DFT results

Ir(111)-(2×2) with 0.25 ML of O in fcc sites, surface Ir atom (bonded to H and 9 Ir, and to C of the adsorbate; 1.1 Å below the adsorbate-free surface's top heavy atom) beside reacted Ta(NMe2)5 (split into C10H28N5Ta (on Ir and O) and 2 × H (on Ir)), at a coverage of 0.98/nm²
functional: RPBE ΔSCF on r2SCAN+rVV10 geometries
remark: its lab check passed, but had no case like this; other products may be lower
core-level Ir 4f7/2 binding energy (from the Fermi level, calibrated to one measured line): 60.26 eV
core-level Ir 4f7/2 binding-energy shift (relative to the substrate's own line): -0.54 eV